| Formula | Space group | Method | K<sub>0</sub> [GPa] |
|---|---|---|---|
| CeZrF<sub>7</sub> | P2<sub>1</sub> | r²SCAN+U | 46 |
| Ba<sub>2</sub>Pb | Pnma | r²SCAN+rVV10 | 21 |